First-principles data

We ran DFT (r2SCAN) on Bi₃CuS₅ (bismuth copper sulfide) (space group C2/m) and found that its electron mass (along b) is 0.18 m_e, its electron mass (at 16° from the normal to the bc plane) is 0.60 m_e and its electron mass (at 16° from c) is 0.92 m_e.
When KBr7 (space group Cmcm) is calculated with r2SCAN+rVV10, the electron mass (along a) is 3.9 m_e, the electron mass (along b) is 9.4 m_e and the electron mass (along c) is 28 m_e.
When Cu₂ZnSiTe₂Se₂ (space group Fmm2) is calculated with DFT (r2SCAN), the electron mass (along a) is 0.19 m_e, the electron mass (along b) is 0.28 m_e and the electron mass (along c) is 0.35 m_e.
We ran DFT (r2SCAN) on ZnSO₄ (zinc sulphate) (space group Pmn2₁) and found that its electron mass (along a) is 0.44 m_e, its electron mass (along c) is 0.47 m_e and its electron mass (along b) is 0.47 m_e.